Calculated properties

PET-OMat-S (machine-learned potential) run on cubic Ba2TiSnO6 (space group No. 225), (001)-plane biaxial strain: +1.6% finished: energy relative to the unstrained cell = 5.756 meV/atom, mean in-plane stress, positive in tension = 4.061 GPa
MACE-MPA-0 (machine-learned potential) run on rhombohedral BiFeO3, +1% [11-20] uniaxial strain, lateral dimensions fixed (remark: not the ground state) finished: energy relative to the unstrained cell = 0.840 meV/atom, uniaxial stress, positive in tension = 2.031 GPa
PBE+D3(BJ) run on monoclinic BiNbBr8 (space group No. 12), (001)-plane biaxial strain: +0.75% finished: energy relative to the unstrained cell = 0.274 meV/atom, mean in-plane stress, positive in tension = 0.229 GPa
DFT-PBEsol run on rhombohedral ordered Ge0.75Si0.25 (space group No. 160), (0001)-plane biaxial strain: -0.75% finished: energy relative to the unstrained cell = 1.547 meV/atom, mean in-plane stress, positive in tension = -1.402 GPa
Tersoff (force field) run on rhombohedral ordered Ge0.9Si0.1 (space group No. 160), under +1.5% shear between [1-100] and [0001] finished: energy relative to the unstrained cell = 0.789 meV/atom, shear stress = 0.773 GPa
optB88-vdW run on WMoS4 (space group P-6m2), +2.25% biaxial strain in the (0001) plane finished: energy relative to the unstrained cell = 15.11 meV/atom, mean in-plane stress, positive in tension = 5.652 GPa
GFN1-xTB (tight binding) run on rock-salt SiC, (001)-plane biaxial strain: +1% finished: energy relative to the unstrained cell = 2.758 meV/atom, mean in-plane stress, positive in tension = 4.655 GPa
DFT-PBEsol run on rhombohedral ordered Mg0.5Zn0.5SnO3 (space group No. 146), (0001)-plane biaxial strain: -1% finished: energy relative to the unstrained cell = 2.762 meV/atom, mean in-plane stress, positive in tension = -3.593 GPa
DFT (r2SCAN) run on rhombohedral ordered Cd0.25Zn0.75S0.5Se0.5 (space group No. 160), (11-20) plane strained biaxially by +2.4%, remaining dimensions unchanged finished: energy relative to the unstrained cell = 12.07 meV/atom, mean in-plane stress, positive in tension = 3.394 GPa
non-SCC DFTB (tight binding) run on monoclinic SiO2 (space group No. 5), (001)-plane biaxial strain: +0.75% finished: energy relative to the unstrained cell = 0.716 meV/atom, mean in-plane stress, positive in tension = 0.929 GPa
PET-OMat-S (machine-learned potential) run on Tl2BiSbTe4 (space group C2/m), +0.75% uniaxial strain along [100] finished: energy relative to the unstrained cell = 0.124 meV/atom, uniaxial stress, positive in tension = 0.157 GPa
DFT (LDA) run on trigonal In6As5Sb (space group No. 156), (11-20)-plane biaxial strain: -4.5% finished: energy relative to the unstrained cell = 39.30 meV/atom, mean in-plane stress, positive in tension = -4.957 GPa
PBE+D4 run on trigonal CaMg2As2 (space group No. 164), (0001) plane strained biaxially by +1.6%, remaining dimensions unchanged (remark: doubtful: the cell isn't fully relaxed) finished: energy relative to the unstrained cell = 3.740 meV/atom, mean in-plane stress, positive in tension = 2.213 GPa
SevenNet-0 (machine-learned potential) run on orthorhombic HfSiO4 (space group No. 46), -0.5% uniaxial strain parallel to [100] finished: energy relative to the unstrained cell = 0.136 meV/atom, uniaxial stress, positive in tension = -0.345 GPa
DFT-PBE run on orthorhombic ordered InP0.2As0.4Sb0.4 (space group No. 44), (001)-plane biaxial strain: -1.5% finished: energy relative to the unstrained cell = 2.976 meV/atom, mean in-plane stress, positive in tension = -1.018 GPa
Stillinger-Weber (force field) run on trigonal Cd2HgS2Se (space group No. 156), (0001)-plane biaxial strain: -0.8% finished: energy relative to the unstrained cell = 1.228 meV/atom, mean in-plane stress, positive in tension = -0.978 GPa
DFT-PBE run on orthorhombic YTlOSe (space group No. 25), (010) plane strained biaxially by +1.6%, remaining dimensions unchanged finished: energy relative to the unstrained cell = 3.401 meV/atom, mean in-plane stress, positive in tension = 1.163 GPa
rev-vdW-DF2 run on hexagonal BN, -1% uniaxial strain parallel to [1-100] finished: energy relative to the unstrained cell = 2.442 meV/atom, uniaxial stress, positive in tension = -8.528 GPa
MACE-MPA-0 (machine-learned potential) run on rhombohedral ordered In1.5Al0.5O3 (space group No. 146), (0001) plane strained biaxially by +2.4%, remaining dimensions unchanged finished: energy relative to the unstrained cell = 17.43 meV/atom, mean in-plane stress, positive in tension = 9.261 GPa
optB88-vdW run on cubic perovskite SrTiO3, +2% uniaxial strain parallel to [001] finished: energy relative to the unstrained cell = 3.792 meV/atom, uniaxial stress, positive in tension = 5.210 GPa
GFN1-xTB (tight binding) run on monoclinic Ti4V3N7 (space group No. 12), -1% uniaxial strain parallel to [100] finished: energy relative to the unstrained cell = 0.726 meV/atom, uniaxial stress, positive in tension = -2.337 GPa
SevenNet-0 (machine-learned potential) run on RuCo2Cu (space group Imm2), -3% uniaxial strain along [010] finished: energy relative to the unstrained cell = 5.647 meV/atom, uniaxial stress, positive in tension = -5.215 GPa
SCAN run on C, sheet, +2.4% uniaxial strain in its plane, at right angles to a shortest lattice vector finished: energy relative to the unstrained cell = 15.53 meV/atom, uniaxial stress, positive in tension = 8.215 N/m
CHGNet 0.3.0 (machine-learned potential) run on monoclinic ordered In0.75Al0.25P0.5As0.5 (space group No. 8), (100)-plane biaxial strain: +4.5% finished: energy relative to the unstrained cell = 15.10 meV/atom, mean in-plane stress, positive in tension = 2.171 GPa
PET-OMAD-S (machine-learned potential) run on tetragonal VNbCN (space group No. 123), (001) plane strained biaxially by +2.4%, remaining dimensions unchanged finished: energy relative to the unstrained cell = 23.50 meV/atom, mean in-plane stress, positive in tension = 15.32 GPa
PET-OMAD-S (machine-learned potential) run on LaSc2S4I (space group P4/mmm), -3% uniaxial strain along [100], other dimensions held finished: energy relative to the unstrained cell = 6.530 meV/atom, uniaxial stress, positive in tension = -2.260 GPa
DFT-PBE run on orthorhombic CdZn2O3 (space group No. 36), (001)-plane biaxial strain: -1% finished: energy relative to the unstrained cell = 1.490 meV/atom, mean in-plane stress, positive in tension = -1.687 GPa
PET-MAD-S 1.6 (machine-learned potential) run on orthorhombic TaMo (space group No. 65), under +2.4% shear between [100] and [010] finished: energy relative to the unstrained cell = 1.491 meV/atom, shear stress = 1.239 GPa
DFT-PBEsol run on Pb4S3Se (space group R-3m), -2.4% uniaxial strain along [0001] finished: energy relative to the unstrained cell = 2.381 meV/atom, uniaxial stress, positive in tension = -1.139 GPa
CHGNet 0.3.0 (machine-learned potential) run on rhombohedral ordered In1.5Ga0.5O3 (space group No. 146), (10-10)-plane biaxial strain: -1.6% finished: energy relative to the unstrained cell = 3.517 meV/atom, mean in-plane stress, positive in tension = -2.877 GPa
DFT-PBEsol run on Cs2InSbBr6 (space group Fm-3m), -2% biaxial strain in the (111) plane finished: energy relative to the unstrained cell = 1.643 meV/atom, mean in-plane stress, positive in tension = -0.321 GPa
DFT-PBE run on monoclinic RuPtGeSi (space group No. 4), (010) plane strained biaxially by -2.25%, remaining dimensions unchanged finished: energy relative to the unstrained cell = 21.48 meV/atom, mean in-plane stress, positive in tension = -11.13 GPa